Relaxed structures from a DFT study of these cases:
- an N vacancy with added 2 H near the interface of Si3N4 on the polar faces of GaN
- an N vacancy near the interface of Si3N4 on the polar faces of GaN

They can include metastable forms and reference structures, such as a clean host or a free molecule. Learned potentials proposed many of the starting structures, and made any amorphous part.

A periodic cell (Ga75H23N145Si50, charge +1), relaxed in r2SCAN:
293
Lattice="11.4786 0 0 -0.4415 11.4701 0 -0.2932 -0.2245 23.9293" pbc="T T T"
H 7.319 10.325 0.017
N 10.165 1.234 0.402
N 0.072 6.567 0.497
N 1.768 0.463 0.732
N 7.014 1.959 0.745
N 0.923 3.46 0.713
N 9.216 4.388 0.657
N 10.584 9.633 0.75
N 6.173 5.028 0.79
N 3.085 5.745 0.787
N 2.199 8.838 0.81
N 4.306 11.088 0.798
N 8.347 7.366 0.912
N 5.286 8.084 0.906
N 3.984 2.736 0.964
N 7.444 10.405 1.012
Ga 8.78 2.482 1.194
Ga 0.412 1.642 1.298
Ga 11.029 4.767 1.288
Ga 1.811 7.01 1.347
Ga 10.177 7.829 1.326
Ga 0.89 10.204 1.331
Ga 9.265 10.978 1.298
Ga 4.773 6.27 1.432
Ga 6.566 0.28 1.456
Ga 3.416 0.922 1.492
Ga 5.813 3.206 1.47
Ga 2.656 4.078 1.543
Ga 7.917 5.573 1.46
Ga 3.938 9.326 1.515
Ga 7.033 8.613 1.556
N 8.824 2.49 3.237
N 11.024 4.79 3.24
N 0.392 1.723 3.287
N 1.73 7.077 3.319
N 10.151 7.835 3.283
N 0.853 10.135 3.308
N 9.253 10.926 3.279
N 6.561 0.198 3.397
N 3.501 0.949 3.419
N 5.717 3.267 3.405
N 2.612 4.007 3.444
N 7.92 5.551 3.375
N 4.832 6.312 3.385
N 3.935 9.361 3.419
N 7.032 8.607 3.457
Ga 9.259 4.252 3.941
Ga 10.57 9.642 3.949
Ga 1.705 0.448 3.992
Ga 10.123 1.229 3.966
Ga 7.064 1.99 3.982
Ga 3.954 2.733 4.045
Ga 0.829 3.486 3.983
Ga 6.148 5.042 4.032
Ga 3.052 5.814 4.019
Ga -0.021 6.564 3.969
Ga 8.392 7.335 4.009
Ga 2.139 8.86 4.005
Ga 7.489 10.422 4.001
Ga 5.26 8.081 4.061
Ga 4.374 11.154 4.065
N 10.119 1.218 5.934
N 7.035 1.98 5.939
N 0.831 3.499 5.936
N 9.245 4.268 5.901
N -0.043 6.567 5.922
N 8.369 7.342 5.946
N 10.556 9.641 5.91
N 7.476 10.41 5.949
N 1.709 0.453 5.954
N 3.93 2.74 5.984
N 6.14 5.036 5.966
N 3.043 5.805 5.96
N 5.248 8.092 5.989
N 2.145 8.87 5.951
N 4.365 11.156 6
Ga 6.584 0.202 6.604
Ga 3.467 0.962 6.624
Ga 0.398 1.725 6.62
Ga 8.794 2.489 6.579
Ga 5.702 3.243 6.598
Ga 2.595 4.016 6.6
Ga 11.002 4.78 6.578
Ga 7.917 5.548 6.554
Ga 4.809 6.299 6.611
Ga 1.723 7.083 6.589
Ga 10.131 7.87 6.582
Ga 7.028 8.621 6.573
Ga 3.91 9.365 6.608
Ga 0.827 10.146 6.616
Ga 9.241 10.906 6.597
N 8.774 2.494 8.531
N 5.681 3.235 8.545
N 11.005 4.787 8.529
N 7.897 5.561 8.491
N 1.724 7.086 8.528
N 10.124 7.9 8.533
N 7.009 8.623 8.515
N 3.9 9.353 8.545
N 6.56 0.19 8.56
N 3.457 0.965 8.575
N 0.401 1.725 8.591
N 2.587 4.015 8.555
N 4.8 6.286 8.551
N 0.828 10.147 8.585
N 9.228 10.906 8.559
Ga 9.219 4.297 9.124
Ga -0.046 6.597 9.136
Ga 8.348 7.351 9.114
Ga 5.245 8.081 9.139
Ga 10.098 1.223 9.193
Ga 7.007 1.975 9.188
Ga 3.909 2.75 9.216
Ga 0.842 3.512 9.239
Ga 6.144 5.016 9.156
Ga 3.02 5.798 9.197
Ga 2.142 8.856 9.219
Ga 7.456 10.393 9.184
Ga 4.328 11.138 9.173
Ga 1.718 0.441 9.282
Ga 10.556 9.675 9.275
N 9.201 4.338 11.048
N 8.346 7.377 11.03
N 10.066 1.241 11.135
N 6.145 4.984 11.106
N 3.003 5.799 11.144
N -0.062 6.632 11.056
N 5.245 8.045 11.075
N 4.277 11.092 11.108
N 6.994 1.956 11.158
N 3.898 2.758 11.173
N 0.827 3.526 11.235
N 2.143 8.831 11.176
N 7.429 10.391 11.153
N 1.722 0.429 11.267
N 10.555 9.741 11.311
Ga 6.476 0.15 11.716
Ga 8.774 2.563 11.697
Ga 10.96 4.865 11.653
Ga 7.874 5.622 11.711
Ga 4.797 6.247 11.7
Ga 10.09 7.897 11.73
Ga 6.997 8.585 11.7
Ga 3.929 9.28 11.745
Ga 5.671 3.219 11.775
Ga 1.673 7.049 11.814
Ga 3.496 0.965 11.858
Ga 0.352 1.711 11.853
Ga 2.599 4.05 11.923
Ga 9.124 10.998 11.862
Ga 0.925 10.105 12.003
H 0.213 1.525 13.392
N 6.075 -0.026 13.546
H 3.794 1.134 13.451
N 8.923 2.95 13.55
N 10.781 5.196 13.587
N 8.069 5.774 13.63
N 4.993 6.093 13.601
N 9.981 7.82 13.631
N 6.965 8.278 13.593
N 1.387 7.128 13.738
N 4.04 8.676 13.739
N 2.928 4.259 13.806
N 8.995 -0.008 13.933
N 5.556 3.132 13.868
H -0.029 4.533 14.01
N 1.551 9.821 13.959
H 6.526 3.375 14.103
Si 9.135 4.569 14.082
Si 8.383 7.416 14.145
H 4.251 9.615 14.114
Si 5.473 7.604 14.186
Si -0.233 6.834 14.259
Si 4.535 4.641 14.354
H 0.41 2.66 14.464
Si 2.364 8.341 14.476
H 9.293 10.964 14.478
Si 5.553 1.314 14.556
Si 6.931 11.169 14.62
Si 8.798 1.711 14.707
N 0.521 3.391 15.173
N 7.215 1.368 15.273
Si 2.146 3.892 15.271
Si 0.872 10.592 15.254
N 1.494 0.799 15.533
N 10.642 10.632 15.67
N 9.183 4.328 15.752
N 4.62 0.448 15.912
N 10.066 1.829 15.896
N 3.329 2.722 15.873
N 5.658 7.646 15.9
N 8.441 7.851 15.859
N 6.562 10.174 15.94
N -0.407 6.784 16.014
N 4.679 4.82 16.094
Si 10.578 3.448 16.191
N 2.772 8.054 16.171
Si -0.142 0.796 16.262
Si 2.993 1.158 16.307
H 9.013 5.119 16.358
N 1.927 5.251 16.396
Si 7.005 8.579 16.434
Si 9.783 7.577 16.89
Si 4.34 7.933 16.891
N 1.255 10.024 16.903
Si 5.233 10.862 16.919
Si 4.503 3.335 16.985
H 6.385 2.056 17.09
Si 0.476 5.749 17.147
Si 3.418 5.385 17.2
Si -0.396 10.192 17.292
N 11.051 4.201 17.636
Si 2.481 9.178 17.615
N 4.216 9.575 17.553
N 5.653 2.361 17.742
H 6.806 6.012 17.796
N 10.28 8.904 17.939
N -0.171 0.317 17.996
N 2.582 1.298 17.987
N 9.387 6.425 18.089
N 4.027 6.7 18.09
N 7.027 8.75 18.149
N 6.784 0.111 18.196
N 3.451 3.988 18.208
H 1.878 0.639 18.297
N 0.589 6.746 18.594
Si 7.905 5.986 18.772
Si 7.306 10.341 18.87
N 9.576 2.201 19.014
Si 2.648 2.705 18.955
Si 10.023 3.87 19.059
Si 5.881 1.29 19.165
H 8.591 2.206 19.256
Si 10.268 0.668 19.354
N 8.342 4.447 19.379
Si 10.547 6.507 19.374
N 2.062 8.894 19.378
N 8.911 10.643 19.456
Si 10.062 9.284 19.634
Si 6.446 8.116 19.71
Si 4.247 6.293 19.8
Si 1.576 7.293 19.938
N 4.902 -0.026 20.001
N 1.273 3.014 19.993
N 5.385 4.942 20.14
N 10.932 4.971 20.105
N 3.761 2.354 20.193
N 7.462 6.862 20.214
N 2.541 5.867 20.252
N 9.882 7.758 20.329
N 4.834 7.929 20.278
N 6.568 9.745 20.313
N 6.373 2.511 20.396
Si 7.089 4.103 20.475
Si 1.136 4.667 20.492
N -0.09 9.902 20.605
Si 1.631 10.12 20.645
N 2.043 0.41 20.775
Si 3.699 0.796 20.83
Si 4.879 3.428 20.753
Si 4.727 9.744 20.797
N 10.813 0.876 21.06
Si 0.853 1.666 21.122
H -0.492 10.716 21.103
Si 8.659 7.326 21.455
N 0.689 7.305 21.582
H 0.129 8.161 21.574
N 3.067 9.932 21.718
Si 7.203 10.025 21.918
N 8.268 0.18 22.169
N 9.549 2.942 22.226
N 7.253 4.511 22.171
N 0.998 4.76 22.307
N 9.535 5.973 22.338
N 8.135 8.675 22.315
Si 9.628 1.294 22.402
N 4.602 3.706 22.436
N 5.468 10.101 22.409
N 4.243 1.04 22.528
H 5.227 1.353 22.491
H 7.486 0.713 22.561
Si -0.221 6.171 22.635
H 5.316 6.233 22.642
H 1.854 5.201 22.705
Si 8.86 4.336 22.793
Si 1.161 3.047 22.982
Si 5.769 4.867 22.978
Si 4.02 10.745 23.005
Si 3.521 2.628 23.197
H 1.98 8.608 23.719
H 10.213 9.404 23.659
H 7.985 7.305 23.832
H 5.027 7.907 23.816

A periodic cell (Ga75H23N145Si50, charge +1), relaxed in r2SCAN:
293
Lattice="11.4786 0 0 -0.4415 11.4701 0 -0.2932 -0.2245 23.9293" pbc="T T T"
H 7.369 10.325 0.018
N 10.174 1.227 0.4
N 0.093 6.551 0.499
N 9.234 4.38 0.643
N 1.786 0.451 0.727
N 0.942 3.459 0.706
N 7.024 1.955 0.751
N 6.204 5.03 0.815
N 2.216 8.827 0.813
N 10.601 9.627 0.752
N 4.316 11.079 0.806
N 3.126 5.736 0.86
N 8.37 7.362 0.919
N 5.308 8.08 0.922
N 4 2.729 0.994
N 7.464 10.402 1.016
Ga 8.79 2.484 1.19
Ga 0.437 1.645 1.276
Ga 11.049 4.761 1.281
Ga 1.833 6.991 1.34
Ga 10.206 7.814 1.318
Ga 0.909 10.194 1.333
Ga 9.285 10.971 1.308
Ga 6.581 0.273 1.456
Ga 3.429 0.917 1.499
Ga 5.829 3.205 1.48
Ga 7.948 5.567 1.467
Ga 4.803 6.268 1.467
Ga 3.952 9.314 1.521
Ga 2.668 4.073 1.563
Ga 7.055 8.609 1.559
N 8.838 2.487 3.237
N 11.039 4.784 3.24
N 0.407 1.719 3.277
N 1.743 7.075 3.326
N 10.169 7.831 3.281
N 0.869 10.131 3.311
N 9.27 10.923 3.284
N 6.575 0.192 3.399
N 3.514 0.943 3.426
N 5.734 3.264 3.417
N 7.941 5.546 3.382
N 4.858 6.311 3.416
N 3.95 9.356 3.425
N 2.623 3.997 3.465
N 7.051 8.605 3.461
Ga 9.278 4.247 3.943
Ga 10.587 9.635 3.948
Ga 1.717 0.445 3.99
Ga 10.14 1.228 3.961
Ga 7.079 1.985 3.982
Ga 0.84 3.48 3.984
Ga 6.17 5.038 4.043
Ga 3.067 5.812 4.016
Ga -0.005 6.559 3.967
Ga 8.412 7.333 4.009
Ga 2.153 8.853 4.007
Ga 7.505 10.419 4.002
Ga 3.969 2.728 4.05
Ga 5.279 8.082 4.07
Ga 4.388 11.149 4.066
N 10.132 1.216 5.932
N 7.048 1.977 5.942
N 0.841 3.495 5.94
N 9.258 4.264 5.905
N -0.032 6.564 5.925
N 8.383 7.341 5.948
N 10.569 9.639 5.911
N 1.72 0.451 5.955
N 3.944 2.737 5.991
N 6.155 5.033 5.976
N 3.055 5.804 5.964
N 5.261 8.093 5.997
N 2.156 8.869 5.955
N 7.489 10.409 5.951
N 4.377 11.154 6.003
Ga 6.596 0.2 6.603
Ga 3.478 0.96 6.623
Ga 0.409 1.723 6.62
Ga 8.807 2.486 6.577
Ga 5.715 3.24 6.598
Ga 2.606 4.015 6.597
Ga 11.014 4.778 6.578
Ga 7.932 5.547 6.554
Ga 4.82 6.298 6.608
Ga 1.734 7.081 6.587
Ga 10.144 7.868 6.58
Ga 7.042 8.62 6.573
Ga 3.921 9.364 6.608
Ga 0.839 10.145 6.615
Ga 9.254 10.904 6.592
N 8.784 2.492 8.531
N 5.69 3.234 8.548
N 11.015 4.787 8.531
N 7.907 5.562 8.492
N 1.733 7.088 8.529
N 10.133 7.901 8.533
N 7.018 8.623 8.515
N 3.908 9.354 8.547
N 6.568 0.189 8.56
N 3.465 0.966 8.577
N 0.41 1.724 8.594
N 2.596 4.015 8.555
N 4.808 6.286 8.551
N 0.837 10.149 8.587
N 9.237 10.906 8.557
Ga 9.228 4.297 9.119
Ga 6.153 5.017 9.149
Ga -0.037 6.598 9.132
Ga 8.358 7.353 9.109
Ga 5.253 8.082 9.134
Ga 10.107 1.222 9.19
Ga 7.015 1.974 9.185
Ga 3.917 2.751 9.213
Ga 0.851 3.512 9.235
Ga 3.028 5.798 9.193
Ga 2.149 8.857 9.218
Ga 7.466 10.393 9.178
Ga 4.336 11.138 9.167
Ga 1.727 0.442 9.282
Ga 10.565 9.676 9.271
N 9.205 4.339 11.044
N 8.351 7.381 11.027
N 10.073 1.241 11.134
N 6.149 4.988 11.1
N 3.006 5.801 11.142
N -0.057 6.635 11.054
N 5.247 8.049 11.072
N 7.437 10.391 11.147
N 4.281 11.094 11.105
N 6.999 1.956 11.156
N 3.904 2.762 11.175
N 0.831 3.527 11.235
N 2.146 8.834 11.178
N 1.732 0.433 11.276
N 10.561 9.744 11.31
Ga 10.964 4.867 11.643
Ga 6.484 0.148 11.706
Ga 8.779 2.563 11.688
Ga 7.878 5.625 11.698
Ga 4.801 6.251 11.69
Ga 10.094 7.9 11.724
Ga 6.999 8.587 11.693
Ga 3.933 9.283 11.741
Ga 3.509 0.97 11.845
Ga 5.68 3.224 11.77
Ga 1.677 7.051 11.811
Ga 0.357 1.714 11.851
Ga 2.601 4.053 11.919
Ga 9.129 10.997 11.856
Ga 0.928 10.107 12.003
H 0.215 1.528 13.393
N 6.071 -0.05 13.532
H 3.86 1.155 13.458
N 8.922 2.951 13.542
N 10.779 5.197 13.577
N 8.066 5.78 13.618
N 4.99 6.1 13.591
N 9.979 7.823 13.626
N 6.96 8.283 13.587
N 1.384 7.131 13.737
N 4.034 8.679 13.739
N 2.924 4.263 13.808
N 8.989 -0.011 13.927
N 5.554 3.14 13.858
H -0.03 4.536 13.997
N 1.548 9.828 13.967
H 6.522 3.377 14.105
Si 9.129 4.573 14.064
Si 8.378 7.421 14.135
H 4.248 9.619 14.11
Si -0.237 6.834 14.249
Si 5.468 7.609 14.18
Si 4.534 4.648 14.34
H 0.413 2.664 14.446
Si 5.524 1.3 14.519
Si 2.359 8.345 14.475
H 9.287 10.966 14.474
Si 6.922 11.164 14.612
Si 8.781 1.707 14.691
N 7.197 1.365 15.248
N 0.521 3.388 15.165
Si 2.147 3.886 15.272
Si 0.87 10.599 15.263
N 1.494 0.807 15.548
N 9.175 4.336 15.735
N 10.64 10.643 15.675
N 8.434 7.859 15.846
N 4.613 0.437 15.9
N 10.047 1.826 15.887
N 3.332 2.72 15.873
N 5.649 7.649 15.896
N 6.554 10.173 15.935
N -0.416 6.773 16.005
N 4.681 4.827 16.079
Si 10.562 3.442 16.157
N 2.761 8.054 16.172
Si -0.151 0.806 16.258
Si 3.005 1.155 16.304
H 9.015 5.13 16.339
N 1.924 5.221 16.43
Si 6.997 8.58 16.43
Si 9.774 7.583 16.874
Si 4.332 7.933 16.89
N 1.249 10.038 16.917
Si 5.226 10.858 16.913
H 6.404 2.029 17.046
Si 4.537 3.333 16.955
Si 0.466 5.748 17.144
Si 3.432 5.377 17.206
Si -0.406 10.207 17.299
N 11.014 4.153 17.629
Si 2.472 9.174 17.615
N 4.207 9.575 17.554
N 5.689 2.36 17.705
H 6.759 6.061 17.774
N 10.266 8.911 17.927
N -0.19 0.346 17.998
N 2.641 1.298 18.001
N 9.355 6.425 18.062
N 4.025 6.701 18.091
N 7.016 8.749 18.147
N 6.784 0.104 18.185
N 3.513 3.973 18.206
H 2.005 0.6 18.365
N 0.556 6.75 18.576
Si 7.861 6.022 18.746
Si 2.712 2.709 18.946
Si 7.3 10.338 18.866
Si 9.892 3.904 19.014
Si 5.92 1.306 19.143
N 9.544 2.21 19.127
H 0.472 3.042 19.085
N 8.246 4.462 19.331
Si 10.255 0.663 19.367
Si 10.512 6.51 19.352
N 2.051 8.884 19.367
N 8.902 10.639 19.456
Si 10.046 9.278 19.625
Si 6.42 8.123 19.712
H 8.812 2.238 19.845
N 1.182 3.022 19.83
Si 4.206 6.312 19.813
Si 1.546 7.289 19.93
N 4.891 0.054 19.995
N 10.856 4.965 20.035
N 5.33 4.968 20.174
N 2.502 5.86 20.219
N 7.437 6.865 20.208
N 9.848 7.755 20.31
N 4.806 7.948 20.277
N 6.545 9.755 20.307
N 3.576 2.453 20.373
N 6.29 2.551 20.374
Si 7.011 4.16 20.463
Si 1.052 4.723 20.541
N -0.099 9.891 20.583
Si 1.622 10.102 20.634
N 2.032 0.392 20.764
Si 4.822 3.457 20.805
Si 4.71 9.766 20.795
Si 3.678 0.827 20.866
N 10.796 0.847 21.091
H -0.507 10.684 21.104
Si 0.842 1.596 21.209
N 0.664 7.283 21.544
Si 8.653 7.306 21.463
H 0.054 8.1 21.53
N 3.063 9.948 21.703
Si 7.182 10.011 21.92
N 8.249 0.159 22.178
N 9.445 2.899 22.197
N 7.242 4.55 22.155
N 0.822 4.676 22.241
N 9.545 5.967 22.332
N 8.113 8.661 22.307
Si 9.599 1.273 22.436
N 5.452 10.106 22.403
H 5.212 1.359 22.52
N 4.634 3.709 22.492
H 7.463 0.697 22.556
N 4.228 1.044 22.556
Si -0.166 6.092 22.634
H 5.308 6.247 22.68
Si 8.853 4.336 22.771
Si 1.212 3.163 22.971
Si 5.78 4.885 23.009
Si 4.013 10.748 23.015
Si 3.523 2.657 23.233
H 1.995 8.595 23.721
H 10.237 9.401 23.66
H 8.004 7.288 23.838
H 5.042 7.886 23.831

A periodic cell (Ga75H23N145Si50, charge +1), relaxed in r2SCAN:
293
Lattice="11.4786 0 0 -0.4415 11.4701 0 -0.2932 -0.2245 23.9293" pbc="T T T"
H 7.384 10.344 0.026
N 10.179 1.225 0.404
N 0.101 6.554 0.503
N 9.247 4.379 0.648
N 0.957 3.462 0.721
N 1.78 0.443 0.755
N 7.05 1.962 0.797
N 6.211 5.026 0.82
N 2.225 8.831 0.822
N 10.605 9.624 0.763
N 4.334 11.092 0.82
N 3.134 5.737 0.867
N 8.376 7.359 0.926
N 5.317 8.083 0.921
N 4.018 2.716 1.007
N 7.474 10.405 1.025
Ga 8.802 2.487 1.216
Ga 0.445 1.648 1.285
Ga 11.062 4.76 1.289
Ga 1.845 6.993 1.346
Ga 10.211 7.813 1.327
Ga 9.292 10.971 1.32
Ga 0.912 10.189 1.351
Ga 6.586 0.278 1.46
Ga 3.437 0.912 1.505
Ga 5.838 3.2 1.49
Ga 7.954 5.563 1.471
Ga 4.813 6.271 1.465
Ga 3.967 9.328 1.514
Ga 2.704 4.064 1.566
Ga 7.062 8.611 1.56
N 11.047 4.787 3.248
N 0.412 1.722 3.288
N 8.853 2.49 3.257
N 1.75 7.076 3.332
N 10.174 7.831 3.289
N 0.874 10.128 3.326
N 9.278 10.925 3.295
N 6.582 0.192 3.41
N 3.517 0.942 3.438
N 5.74 3.266 3.431
N 7.949 5.546 3.388
N 4.866 6.313 3.418
N 3.958 9.358 3.425
N 2.634 3.998 3.471
N 7.058 8.606 3.464
Ga 1.722 0.446 3.994
Ga 10.15 1.229 3.974
Ga 7.087 1.985 3.984
Ga 0.85 3.483 3.987
Ga 9.287 4.251 3.952
Ga 6.176 5.039 4.047
Ga 3.076 5.812 4.016
Ga 0.003 6.561 3.972
Ga 8.416 7.333 4.011
Ga 2.163 8.854 4.01
Ga 10.592 9.634 3.957
Ga 7.51 10.421 4.007
Ga 3.976 2.726 4.056
Ga 5.285 8.085 4.07
Ga 4.394 11.15 4.07
N 10.138 1.216 5.944
N 7.054 1.978 5.949
N 0.847 3.497 5.946
N 9.264 4.267 5.915
N -0.027 6.565 5.931
N 10.573 9.639 5.921
N 1.723 0.452 5.962
N 3.948 2.738 6
N 6.161 5.035 5.983
N 3.061 5.805 5.968
N 8.387 7.342 5.952
N 5.267 8.095 6
N 2.163 8.87 5.961
N 7.495 10.409 5.958
N 4.382 11.155 6.01
Ga 6.601 0.201 6.604
Ga 3.482 0.96 6.625
Ga 0.415 1.724 6.625
Ga 8.812 2.488 6.581
Ga 5.721 3.241 6.6
Ga 2.612 4.017 6.598
Ga 11.02 4.78 6.582
Ga 7.936 5.548 6.558
Ga 4.825 6.3 6.609
Ga 1.74 7.082 6.588
Ga 10.148 7.868 6.583
Ga 7.046 8.62 6.574
Ga 3.927 9.365 6.61
Ga 0.845 10.146 6.618
Ga 9.258 10.905 6.598
N 8.787 2.494 8.538
N 11.018 4.788 8.538
N 7.91 5.564 8.497
N 1.735 7.089 8.532
N 10.136 7.902 8.539
N 7.021 8.624 8.518
N 6.571 0.19 8.565
N 3.467 0.967 8.582
N 0.413 1.724 8.601
N 5.694 3.235 8.552
N 2.598 4.017 8.56
N 4.811 6.288 8.554
N 3.911 9.354 8.552
N 0.841 10.15 8.593
N 9.24 10.907 8.564
Ga 9.23 4.298 9.122
Ga 6.156 5.019 9.149
Ga -0.035 6.599 9.134
Ga 8.36 7.354 9.112
Ga 5.256 8.084 9.135
Ga 10.109 1.224 9.192
Ga 7.018 1.974 9.186
Ga 3.921 2.753 9.211
Ga 0.853 3.513 9.237
Ga 3.031 5.8 9.191
Ga 2.152 8.857 9.219
Ga 7.468 10.393 9.179
Ga 4.34 11.139 9.166
Ga 1.73 0.443 9.283
Ga 10.568 9.676 9.273
N 9.205 4.34 11.048
N 8.352 7.382 11.031
N 10.074 1.242 11.138
N 6.151 4.99 11.101
N 3.007 5.802 11.142
N -0.056 6.636 11.058
N 5.249 8.051 11.074
N 7.436 10.391 11.149
N 4.281 11.095 11.107
N 6.999 1.955 11.161
N 3.905 2.764 11.177
N 0.831 3.527 11.238
N 2.147 8.834 11.181
N 1.734 0.435 11.285
N 10.562 9.745 11.315
Ga 10.963 4.868 11.643
Ga 6.484 0.147 11.709
Ga 8.778 2.564 11.688
Ga 7.878 5.627 11.701
Ga 4.802 6.253 11.687
Ga 10.095 7.901 11.727
Ga 7.001 8.588 11.696
Ga 3.934 9.283 11.741
Ga 3.513 0.972 11.836
Ga 5.683 3.227 11.769
Ga 1.678 7.051 11.811
Ga 0.356 1.716 11.854
Ga 2.6 4.056 11.913
Ga 9.128 10.998 11.852
Ga 0.929 10.107 12.002
H 0.211 1.526 13.396
N 6.056 -0.063 13.534
H 3.89 1.17 13.469
N 8.914 2.952 13.544
N 10.777 5.196 13.58
N 8.064 5.782 13.623
N 4.988 6.103 13.589
N 9.98 7.823 13.63
N 6.96 8.286 13.591
N 1.383 7.129 13.739
N 4.034 8.678 13.741
N 2.918 4.266 13.802
N 8.971 -0.009 13.929
N 5.549 3.146 13.851
H -0.033 4.533 13.997
N 1.551 9.825 13.97
H 6.516 3.377 14.105
Si 9.126 4.574 14.067
Si 8.378 7.422 14.138
H 4.248 9.619 14.109
Si 5.469 7.609 14.181
Si 4.531 4.649 14.331
Si -0.239 6.832 14.25
H 0.406 2.66 14.441
Si 5.494 1.295 14.505
Si 2.363 8.339 14.473
H 9.268 10.963 14.469
Si 6.905 11.163 14.615
Si 8.758 1.708 14.688
N 7.173 1.365 15.243
N 0.516 3.377 15.167
Si 2.143 3.886 15.263
Si 0.87 10.589 15.264
N 1.483 0.8 15.555
N 9.173 4.333 15.738
N 10.634 10.629 15.675
N 4.596 0.426 15.912
N 10.029 1.819 15.886
N 3.336 2.719 15.855
N 5.652 7.645 15.898
N 8.435 7.862 15.851
N 6.547 10.172 15.941
N -0.421 6.766 16.007
N 4.678 4.831 16.07
Si -0.174 0.793 16.231
Si 10.556 3.433 16.156
N 2.766 8.043 16.172
Si 3.001 1.158 16.299
H 9.014 5.125 16.345
N 1.918 5.218 16.422
Si 6.996 8.58 16.435
Si 4.532 3.34 16.946
Si 9.772 7.577 16.878
Si 4.34 7.928 16.896
N 1.246 10.025 16.915
Si 5.22 10.853 16.922
H 6.361 1.999 17.046
Si 0.458 5.736 17.14
Si 3.43 5.389 17.192
Si -0.404 10.197 17.299
N 11.012 4.138 17.631
Si 2.474 9.16 17.602
N 4.203 9.568 17.558
N 5.651 2.338 17.708
H 6.757 6.057 17.778
N 10.268 8.906 17.933
N -0.174 0.351 18
H 1.568 0.956 18.028
N 2.53 1.327 17.993
N 9.353 6.42 18.066
N 4.026 6.697 18.095
N 6.778 0.1 18.191
N 3.514 3.992 18.195
N 7.011 8.745 18.153
N 0.548 6.732 18.572
Si 7.857 6.019 18.752
Si 2.719 2.743 18.941
Si 7.29 10.332 18.877
Si 9.887 3.897 19.017
N 9.537 2.201 19.128
H 0.47 3.045 19.1
Si 5.912 1.297 19.157
N 8.248 4.459 19.331
Si 10.245 0.658 19.374
Si 10.507 6.499 19.359
N 2.054 8.841 19.35
N 8.904 10.634 19.45
H 1.981 0.509 19.528
Si 10.043 9.269 19.631
Si 6.413 8.118 19.724
H 8.793 2.228 19.833
N 1.182 3.011 19.844
Si 4.216 6.289 19.819
Si 1.547 7.25 19.916
N 4.878 0.044 19.995
N 10.856 4.952 20.039
N 5.333 4.942 20.178
N 2.502 5.832 20.215
N 7.435 6.862 20.212
N 3.601 2.433 20.335
N 9.845 7.749 20.315
N 4.801 7.932 20.287
N 6.536 9.749 20.315
N 6.314 2.539 20.364
Si 7.016 4.15 20.467
N 2.027 0.368 20.552
Si 1.049 4.718 20.559
N -0.088 9.875 20.587
Si 1.645 9.991 20.637
Si 4.844 3.422 20.828
Si 4.696 9.758 20.816
Si 3.708 0.83 20.911
N 10.801 0.838 21.095
H -0.479 10.679 21.104
Si 0.807 1.641 21.245
N 0.664 7.263 21.528
Si 8.645 7.307 21.473
H 0.038 8.067 21.504
N 3.041 9.931 21.703
Si 7.154 10.018 21.935
N 8.23 0.168 22.171
N 9.456 2.896 22.192
N 7.248 4.544 22.157
N 0.819 4.669 22.253
N 9.547 5.967 22.336
N 8.102 8.668 22.307
H 7.418 0.733 22.444
N 5.423 10.124 22.407
Si 9.578 1.272 22.464
N 4.645 3.678 22.5
N 3.942 0.983 22.577
Si -0.168 6.087 22.646
H 5.303 6.223 22.681
Si 8.857 4.33 22.777
Si 1.298 3.196 23.016
Si 5.778 4.863 23.014
Si 3.995 10.849 23.017
Si 3.579 2.562 23.23
H 2.004 8.606 23.731
H 10.245 9.401 23.672
H 8.009 7.283 23.845
H 5.05 7.896 23.83
